Simulation summary

crystal & space group & method & work function of the lowest termination of the easiest face [eV] \\
\hline
GaAc$_{2}$LaN$_{3}$ & P2$_{1}$, #4 & r2SCAN & 1.41 \\
Hf$_{2}$Sc$_{20}$Ba$_{4}$Cs$_{2}$Ge$_{6}$N$_{17}$ & I4/mmm, #139 & r2SCAN & 0.94 \\